First-principles data

We ran PBEsol on Mg3ZnSe4 (P-43m) and found that its formation energy per atom is -1.07 eV atom⁻¹.
We ran HSE12 on ZrTiMo2Mg2C2 (P3m1) (2:2 superlattice) and found that its theoretical VBM–CBM gap is 0.00 eV.